First-principles data

* Hf2ZrAl (P4/mmm): WC electronic DOS in a window of about ±0.4 eV centered on the Fermi energy 0.820 states/eV per atom